DFT results

MACE-MPA-0 (machine-learned potential) predicts that LaZn2Ge2 (P-3m1) has a minimum optical phonon frequency ω$_{min}$ at the Γ point (imaginary modes negative) of 47.33 cm^-1. HSE06 predicts that La$_{4}$AgAl (P4/mmm, tetragonal) has a theoretical band gap of 0.00 eV. Measurements on CdSe (P63mc) at ambient pressure find a band gap of 1.7 eV (300 K). HSE06 gives wurtzite CdSe (P6$_{3}$mc, hexagonal) (under 1 GPa pressure) a theoretical band gap of 1.61 eV. HSE06 gives K2CaMgP2 (P-4m2) a lattice parameter a of 4.708 angstrom, a cell length c of 7.576 angstrom, a ρ$_{calc}$ of 2.023 g/cm³ and a nearest-neighbor distance averaged over all atoms of 2.956 angstrom. SevenNet-0 (machine-learned potential) gives K$_{3}$RbMgAs$_{2}$ (R3m, rhombohedral) (remark: without LO-TO splitting) a highest phonon wavenumber at q = 0 (without LO–TO splitting) of 330 cm^-1. vdW-DF-C09 gives ZrCu$_{2}$Zn (Fm$\bar{3}$m, cubic) an electronic DOS in a window of about ±0.2 eV centered on the Fermi energy of 0.326 states/eV per atom and a mean Fermi speed of 5.637 10⁵ m/s. PBEsol predicts that NiCu$_{4}$ (I4/m, tetragonal) (remark: without LO-TO splitting) has a highest phonon wavenumber at q = 0 (without LO–TO splitting) of 250 cm^-1. TM predicts that Ge$_{2}$C$_{3}$ (I$\bar{4}$m2, tetragonal) (lattice parameters set to Si$_{2}$C$_{3}$ values) has a theoretical band gap of 0.62 eV.